With r²SCAN+U, we obtain for triclinic CuLuO₃ (space group P-1) an average volume per atom of 12 Å³ per atom.
Calculations on rhombohedral Ga₂GeSb (space group R3m) with r²SCAN+rVV10 yield an average volume per atom of 25 Å³ per atom.
Calculations on tetragonal AcBiOSTe (space group P4/nmm) with vdW-DF3-opt2 yield an average volume per atom of 27 Å³ per atom.
With r²SCAN, we obtain for monoclinic CrIrSi₂ (space group P2₁) an average volume per atom of 13 Å³ per atom.